First-principles data

We ran r2SCAN+rVV10 on NiC3Bi (space group R-3m, #166) (remark: the magnetic order is undecided) and found that its magnetic moment is 0.05 μ_B/atom.
We ran r2SCAN+rVV10 on Ba2Bi2O2S3 (space group C2/m, #12) and found that its magnetic moment is 0.00 μ_B/atom.
When MgMnS2 (space group Pnnm, #58) is calculated with r²SCAN, the magnetic moment is 0.00 μ_B/atom.
When Mn2TlPb2As2 (space group I4mm, #107) is calculated with r²SCAN, the magnetic moment is 0.00 μ_B/atom.
We ran r²SCAN on B2 LuRh and found that its magnetic moment is 0.00 μ_B/atom.
We ran r2SCAN+rVV10 on Mg2RuCd (space group Fm-3m, #225) and found that its magnetic moment is 0.00 μ_B/atom.
When YScCu2Al (space group P4_2/mnm, #136) is calculated with r²SCAN, the magnetic moment is 0.00 μ_B/atom.
When Zr2FeSb2 (space group Pmn2_1, #31) is calculated with r²SCAN, the magnetic moment is 0.00 μ_B/atom.
We ran r2SCAN+rVV10 on NaCaC9 (space group P-3m1, #164) and found that its magnetic moment is 0.00 μ_B/atom.
We ran PBEsol on Cs5Cd2Tl10 (space group C2/m, #12) and found that its magnetic moment is 0.00 μ_B/atom.
We ran r2SCAN+rVV10 on Zr3O5(SeO4) (space group P-3, #147) and found that its magnetic moment is 0.00 μ_B/atom.
When Rb6AuO2I (space group Fm-3m, #225) is calculated with r²SCAN, the magnetic moment is 0.00 μ_B/atom.
We ran r²SCAN on FeGeO3 clinopyroxene (space group C2/c) and found that its magnetic moment is 0.00 μ_B/atom.
When SrMgSnF6 (space group Pmn2_1, #31) is calculated with r2SCAN+rVV10, the magnetic moment is 0.00 μ_B/atom.
When Ba(OH)2·H2O (space group Pm, #6) is calculated with PBEsol, the magnetic moment is 0.00 μ_B/atom.
When Li5Au2Ge2 (space group P-3m1, #164) is calculated with r²SCAN, the magnetic moment is 0.00 μ_B/atom.
We ran r²SCAN on Mn2TeSe (space group R3m, #160) and found that its magnetic moment is 0.00 μ_B/atom.
We ran r2SCAN+U+rVV10 on PbCrO3 (space group R3c, #161) and found that its magnetic moment is 0.42 μ_B/atom.
When Ca2LaAl3Si3 (space group P-62m) is calculated with r²SCAN, the magnetic moment is 0.00 μ_B/atom.
When RbNi(CN)2Br (space group I4/mmm, #139) is calculated with r²SCAN, the magnetic moment is 0.00 μ_B/atom.
We ran r2SCAN+U+rVV10 on Be4CrF11 (space group Pmna) (remark: the magnetic order is undecided) and found that its magnetic moment is 0.19 μ_B/atom.
When Hf2SnO6 (space group P2/c, #13) is calculated with r²SCAN, the magnetic moment is 0.00 μ_B/atom.
We ran r²SCAN on LiIrP2 (space group P63/mmc) and found that its magnetic moment is 0.00 μ_B/atom.
When Li3Cr3VO8 (space group C2/m, #12) is calculated with r2SCAN+U, the magnetic moment is 0.13 μ_B/atom.
We ran r²SCAN on VReRuP (space group I-4) (remark: the magnetic order is undecided) and found that its magnetic moment is 0.00 μ_B/atom.
We ran PBE on NdRu2SiC (space group Cmcm, #63) (remark: 4f moments left out) and found that its magnetic moment is 0.00 μ_B/atom.
When Rb5CuO2S (space group P4/mmm) is calculated with r2SCAN+rVV10, the magnetic moment is 0.00 μ_B/atom.
We ran r2SCAN+rVV10 on AgTcF7 (space group C2/c, #15) and found that its magnetic moment is 0.00 μ_B/atom.
We ran r2SCAN+rVV10 on Cs2RbAg3Sb2 (space group R-3m, #166) and found that its magnetic moment is 0.00 μ_B/atom.
We ran PBEsol on NbSn13 (space group P4/m, #83) and found that its magnetic moment is 0.00 μ_B/atom.
When NaLiSr2F6 (space group Fm-3m, #225) is calculated with r²SCAN, the magnetic moment is 0.00 μ_B/atom.
When Ta2TeSe3 (space group P3m1, #156) is calculated with r2SCAN+rVV10 (remark: the magnetic order is undecided), the magnetic moment is 0.26 μ_B/atom.